Computed values

Calculations on the molecule with the structural formula H<sub>2</sub>FSi-OH with OrbMol (a learned potential, on PBE0 structures) yield a Si-O bond energy of 5.659 eV and a reaction energy with an F atom of -0.947 eV.
With ωB97M-V (PySCF, def2-TZVPD), we obtain for H2(HO)Si-OSiF3 a Si-O bond energy of 6.214 eV and a reaction energy with an F atom of -0.599 eV.